First-principles data

When the Mg interstitial (Mgᵢ) in TbCuW₂O₈ (P1̄) is calculated with the study of a defect (r2SCAN, against HSE06's band edges, with one trapped carrier's self-interaction removed), the defect formation enthalpy at mid-gap EF under the growth conditions most favourable to the defect is 2.77 eV and the interstitial formation energy at mid-gap (elemental reference) is -2.36 eV.

When a Bi-on-Se substitution (BiSe) in Ag₂In₂Se₃S (C2) is calculated with the study of a defect (r2SCAN+rVV10, against HSE06's band edges), the defect formation enthalpy at mid-gap EF under the growth conditions most favourable to the defect is 2.16 eV.